DFT results

Within B3LYP-D4/C-PCM, the second intermediate in the aqueous cleavage of the Si-N bond of Si(NH2)F2-N(SiH3)2 (a cluster model of silicon nitride) by HF with H3O⁺ (3 further explicit waters, etchant at 1 mol/L, its parts already together, associative path; at this point: adduct) is found to have a Si-N distance (bond to the leaving group) of 1.786 Å, a Si-O distance (new bond) of 1.965 Å and an angle between the new bond and the bond to the leaving group of 177 degrees. Within ωB97X-D3(BJ), the product complex of the gas-phase reaction Ru(cyclo[CHCHCHCHN])(EtCp) + SiH(NH2)3 → RuH(EtCp) + Si(NH2)3(cyclo[NCHCHCHCH]) (singlet; second reactant: a molecular model of a hydride on nitride; surface modeled: silicon nitride) is found to have a Si-N distance (bond that the reaction forms) of 1.74 Å and a Si-N Mayer bond order (bond that the reaction forms) of 0.97. Within B3LYP-D4/C-PCM, the intermediate in the aqueous cleavage of the Si-N bond of Si(NHSiH3)2F-NHSiH3 (a cluster model of silicon nitride) by HCl (3 further explicit waters, etchant at 1 mol/L, its parts already together, associative path; at this point: adduct) is found to have a Si-N distance (bond to the leaving group) of 1.848 Å, a Si-Cl distance (new bond) of 2.411 Å and an angle between the new bond and the bond to the leaving group of 87 degrees. the first transition state in the aqueous cleavage of the Si-N bond of SiH(OH)2-NHSiH3 (a cluster model of silicon nitride) by water (helped by H3PO4) (3 further explicit waters, etchant at 1 mol/L, associative path; at this point: Si-O forms) was studied in B3LYP-D4/C-PCM, where its Si-N distance (bond to the leaving group) equals 1.903 Å, its magnitude of the imaginary frequency equals 99 cm-1, its Si-O distance (forming bond) equals 2.322 Å and its angle between the forming bond and the bond to the leaving group equals 176 degrees.